Calculated properties

harmonic transition-state theory on r2SCAN+rVV10//rev-vdW-DF2 predicts that the reaction Ir(CH2CHCH2)(CO)3* + H* → Ir(CO)3* + CH3CHCH2* on Ir(111) (remark: the same calculation in rev-vdW-DF2 missed its lab check on barriers; the saddle is only one stage's, and another may be higher; a lower path, on which other bonds change too, may exist; the barrier may be far too high, as the path may not begin at the reactant's lowest pose; DFT didn't follow the whole path) has a log10 of the reverse rate coefficient in s⁻¹ per surface site at 300 °C, for unit coverages of the reacting species of -3.2.
harmonic transition-state theory on RPBE//rev-vdW-DF2 gives the reaction Al(dmap)I2* → AlI2* + dmap* on Al/Ni-terminated NiAl(110) (dmap: 1-dimethylamino-2-propoxide) (remark: the barrier may be far too high, as the path may not begin at the reactant's lowest pose; DFT didn't follow the whole path) a log10 of the reverse rate coefficient in s⁻¹ per surface site at 300 °C, for unit coverages of the reacting species of 8.9 and a log10 of the reactive sticking coefficient at 300 °C of -13.8.
harmonic transition-state theory on rev-vdW-DF2 predicts that the reaction Sc(MeCp)3* → Sc(cyclo[C(CH2)CHCHCHCH])(MeCp)2* + H* on Al/Sc-terminated Al3Sc(111) (remark: this method missed its lab check on barriers; a bond is so stretched that an adsorbate may be little more than its pieces) has a log10 of the reverse rate coefficient in s⁻¹ per surface site at 300 °C, for unit coverages of the reacting species of 1.0.
harmonic transition-state theory on RPBE//rev-vdW-DF2 gives the reaction between adsorbed Al(CH3CH(CH2)CH3)2 and adsorbed CuCl that yields adsorbed Al(CH3CH(CH2)CH3)2Cl and an adsorbed Cu atom on the Al-terminated (001) surface of θ-CuAl2 (remark: the surface itself rearranges; the saddle has no imaginary mode on a rigid slab) a log10 of the reverse rate coefficient in s⁻¹ per surface site at 300 °C, for unit coverages of the reacting species of 5.6.
harmonic transition-state theory on optB88-vdW//rev-vdW-DF2 predicts that decomposition of adsorbed COH to adsorbed OH and adsorbed atomic carbon on Al-terminated Al3Ta(110) (remark: the same calculation in rev-vdW-DF2 missed its lab check on barriers; a lower minimum than the products' lies just after the saddle) has a log10 of the reverse rate coefficient in s⁻¹ per surface site at 300 °C, for unit coverages of the reacting species of -2.1.
harmonic transition-state theory on RPBE//rev-vdW-DF2 gives TiCl(ads) + H(ads) → Ti(ads) + HCl(ads) on Al-terminated Al3Ti(110) a log10 of the reverse rate coefficient in s⁻¹ per surface site at 300 °C, for unit coverages of the reacting species of 12.3.
harmonic transition-state theory on RPBE//rev-vdW-DF2 predicts that the reaction SiH2I2* → SiH2I* + I* on Si-terminated TaSi2(10-12) (remark: the surface itself rearranges; it probably has a faster way to split) has a log10 of the reverse rate coefficient in s⁻¹ per surface site at 300 °C, for unit coverages of the reacting species of 6.2.
harmonic transition-state theory on optB88-vdW//rev-vdW-DF2 gives the reaction Al(CH3)2* + RuCl4* → Al(CH3)2Cl* + RuCl3* on Al-terminated RuAl(100) (remark: the same calculation in rev-vdW-DF2 missed its lab check on barriers; a bond is so stretched that an adsorbate may be little more than its pieces) a log10 of the reverse rate coefficient in s⁻¹ per surface site at 300 °C, for unit coverages of the reacting species of 4.5.
harmonic transition-state theory on RPBE//rev-vdW-DF2 gives *SiCl3I → *SiCl2I + *Cl on C54-TiSi2(111) (Si-terminated) a log10 of the reverse rate coefficient in s⁻¹ per surface site at 300 °C, for unit coverages of the reacting species of 1.4 and a log10 of the reactive sticking coefficient at 300 °C of -13.8.
harmonic transition-state theory on optB88-vdW//rev-vdW-DF2 gives cyclo[C(CH3)(SiI3)CHCHCHCH]* → MeCp* + SiI3* on Si-terminated PtSi(011) (b < a < c) (remark: the same calculation in rev-vdW-DF2 missed its lab check on barriers; a pose with a barely broken bond is lower) a log10 of the reverse rate coefficient in s⁻¹ per surface site at 300 °C, for unit coverages of the reacting species of -3.1.
harmonic transition-state theory on r2SCAN+rVV10//rev-vdW-DF2 predicts that the reaction SiH* → H* + Si* on Ru(0001) precovered with 11.8 F per nm² (1.02 nm² cell) (remark: the same calculation in rev-vdW-DF2 missed its lab check on clean surfaces' barriers; only an estimate, as no saddle converged) has a log10 of the reverse rate coefficient in s⁻¹ per surface site at 300 °C, for unit coverages of the reacting species of 12.2.
harmonic transition-state theory on r2SCAN+rVV10//rev-vdW-DF2 gives the reaction NO* → N* + O* on Sc/Si-terminated ScSi(010) (axes c < a < b) (remark: the same calculation in rev-vdW-DF2 missed its lab check on barriers; the program warned about an electronic state) a log10 of the reverse rate coefficient in s⁻¹ per surface site at 300 °C, for unit coverages of the reacting species of -7.8.
harmonic transition-state theory on optB88-vdW//rev-vdW-DF2 predicts that the reaction Mo((CH3)3CNH2)(NH)* → Mo(NH)* + (CH3)3CNH2* on Mo/N-terminated β-Mo2N(001) (remark: the same calculation in rev-vdW-DF2 missed its lab check on barriers; the program warned about an electronic state; no saddle, and the path may rise further) has a log10 of the reverse rate coefficient in s⁻¹ per surface site at 300 °C, for unit coverages of the reacting species of 10.0.
harmonic transition-state theory on optB88-vdW//rev-vdW-DF2 gives the reaction SiH2I2* → SiHI2* + H* on Si-terminated CoSi2(111) precovered with 4.0 (Cp) per nm² (slab area 1.49 × 10⁻¹⁴ cm² per cell) (remark: the same calculation in rev-vdW-DF2 missed its lab check on clean surfaces' barriers; the layer rearranges into a higher form than its reference, and a lower one may exist) a log10 of the reverse rate coefficient in s⁻¹ per surface site at 300 °C, for unit coverages of the reacting species of 10.0.
harmonic transition-state theory on rev-vdW-DF2 gives the reaction AlFI2* → AlI2* + F* on Al/Co-terminated CoAl(110) (remark: this method missed its lab check on barriers; a bond is so stretched that an adsorbate may be little more than its pieces; the barrier may be too low, as DFT didn't follow the whole path) a log10 of the reverse rate coefficient in s⁻¹ per surface site at 300 °C, for unit coverages of the reacting species of 7.0.
harmonic transition-state theory on optB88-vdW//rev-vdW-DF2 predicts that Al(CH3)2I(a) → Al(CH3)2(a) + I(a) on the Mo(110) facet (remark: the same calculation in rev-vdW-DF2 missed its lab check on barriers; the path may rise further; only an estimate, as no saddle converged; a reactant or product has no intact minimum) has a log10 of the reverse rate coefficient in s⁻¹ per surface site at 300 °C, for unit coverages of the reacting species of -5.7.
harmonic transition-state theory on rev-vdW-DF2 predicts that SiHI3(ads) → SiI3(ads) + H(ads) on Si-terminated tetragonal MoSi2(112) (remark: this method missed its lab check on barriers; further bonds break past the saddle) has a log10 of the reverse rate coefficient in s⁻¹ per surface site at 300 °C, for unit coverages of the reacting species of 0.5 and a log10 of the reactive sticking coefficient at 300 °C of 0.0.
harmonic transition-state theory on rev-vdW-DF2 predicts that the reaction Ta(NH2)Cl4* → Ta(NH2)Cl3* + Cl* on N-terminated ε-TaN(10-11) (remark: this method missed its lab check on barriers) has a log10 of the reverse rate coefficient in s⁻¹ per surface site at 300 °C, for unit coverages of the reacting species of -0.2.
harmonic transition-state theory on RPBE//rev-vdW-DF2 predicts that AlHI2(a) → AlHI(a) + I(a) on the Cu(111) facet (remark: an adsorbate has partly split) has a log10 of the reverse rate coefficient in s⁻¹ per surface site at 300 °C, for unit coverages of the reacting species of 11.8.
harmonic transition-state theory on rev-vdW-DF2 predicts that the decomposition of surface-bound Si2H6 to surface-bound SiH3SiH2 and H on Rh(111) with 6.0 coadsorbed Cl atoms per nm² (slab area 1.01 × 10⁻¹⁴ cm² per cell) (remark: this method missed its lab check on clean surfaces' barriers; a bond is so stretched that an adsorbate may be little more than its pieces; an adsorbed state may be short-lived; the saddle has no imaginary mode on a rigid slab; the saddle is mainly another motion than the bond's breaking) has a log10 of the reverse rate coefficient in s⁻¹ per surface site at 300 °C, for unit coverages of the reacting species of -13.2.
harmonic transition-state theory on r2SCAN+rVV10//rev-vdW-DF2 predicts that SiCl3I(ads) → SiCl2I(ads) + Cl(ads) on HfSi(210) (Si termination, b < c < a setting) (remark: the same calculation in rev-vdW-DF2 missed its lab check on barriers; it probably has a faster way to split; no saddle was found on the path) has a log10 of the reverse rate coefficient in s⁻¹ per surface site at 300 °C, for unit coverages of the reacting species of 3.2 and a log10 of the reactive sticking coefficient at 300 °C of 0.0.
harmonic transition-state theory on r2SCAN+rVV10//rev-vdW-DF2 predicts that the formation of Al(N(CH3)2)2F* and RhF5* from Al(N(CH3)2)2* and RhF6* on the Al/Rh termination of RhAl(110) (remark: the same calculation in rev-vdW-DF2 missed its lab check on barriers; the path may rise further; only an estimate, as no saddle converged; further bonds break past the saddle) has a log10 of the reverse rate coefficient in s⁻¹ per surface site at 300 °C, for unit coverages of the reacting species of -25.6.
harmonic transition-state theory on RPBE//rev-vdW-DF2 gives the reaction Hf(N(CH3)2)3(NH2)* → Hf(N(CH3)2)2(NH2)* + N(CH3)2* on Hf/N-terminated HfN(100) (remark: the program warned about an electronic state) a log10 of the reverse rate coefficient in s⁻¹ per surface site at 300 °C, for unit coverages of the reacting species of 7.6.
harmonic transition-state theory on rev-vdW-DF2 predicts that the elementary step SiH3SiHSiH3* → SiH3SiH* + SiH3* on Ni-terminated δ-phase Ni2Si(100) (b < a < c setting) (remark: this method missed its lab check on barriers; the barrier may be too low, as DFT didn't follow the whole path; only an estimate, as no saddle converged) has a log10 of the reverse rate coefficient in s⁻¹ per surface site at 300 °C, for unit coverages of the reacting species of 5.4.
harmonic transition-state theory on r2SCAN+rVV10//rev-vdW-DF2 gives the reaction SiCl* + H* → HCl* + Si* on Co/Si-terminated CoSi(100) precovered with 16.2 Si per nm² (slab area 1.17 × 10⁻¹⁴ cm² per cell) (remark: the same calculation in rev-vdW-DF2 missed its lab check on clean surfaces' barriers; the surface itself rearranges; the layer rearranges into a lower form than its reference; the barrier may be far too high, as the path may not begin at the reactant's lowest pose; the layer is metastable; the slab's lower magnetic state isn't used) a log10 of the reverse rate coefficient in s⁻¹ per surface site at 300 °C, for unit coverages of the reacting species of 2.8.
harmonic transition-state theory on rev-vdW-DF2 predicts that Ir(CH3CH(CH2)CH3)F5* → IrF5* + CH3CH(CH2)CH3* on the Al/Ir-terminated IrAl(110) surface (remark: this method missed its lab check on barriers; the barrier may be far too high, as the path may not begin at the reactant's lowest pose; only an estimate, as no saddle converged) has a log10 of the reverse rate coefficient in s⁻¹ per surface site at 300 °C, for unit coverages of the reacting species of 4.5.
harmonic transition-state theory on r2SCAN+rVV10//rev-vdW-DF2 gives B2* → 2 B* on Si-terminated tetragonal WSi2(112) (remark: the same calculation in rev-vdW-DF2 missed its lab check on barriers; an adsorbed atom has sunk below the surface; the surface itself rearranges; the barrier may be too low, as DFT didn't follow the whole path) a log10 of the reverse rate coefficient in s⁻¹ per surface site at 300 °C, for unit coverages of the reacting species of 1.7.
harmonic transition-state theory on RPBE//rev-vdW-DF2 predicts that O2* → 2 O* on the Si-terminated (110) surface of Mo3Si (remark: a lower minimum than the products' lies just after the saddle; it probably has a faster way to split) has a log10 of the reverse rate coefficient in s⁻¹ per surface site at 300 °C, for unit coverages of the reacting species of -16.3.
harmonic transition-state theory on RPBE//rev-vdW-DF2 gives the formation of surface-bound ethylcyclopentadienyl and SiCl from adsorbed cyclo[C(CH2CH3)(SiCl)CHCHCHCH] on the mixed Ni–Si termination of NiSi(111) a log10 of the reverse rate coefficient in s⁻¹ per surface site at 300 °C, for unit coverages of the reacting species of 0.7.
harmonic transition-state theory on RPBE//rev-vdW-DF2 predicts that the reaction SiH3CH3* → CH3* + SiH3* on Si-terminated MnP-type RhSi(011) (axes b < a < c) has a log10 of the reverse rate coefficient in s⁻¹ per surface site at 300 °C, for unit coverages of the reacting species of -12.1 and a log10 of the reactive sticking coefficient at 300 °C of -21.6.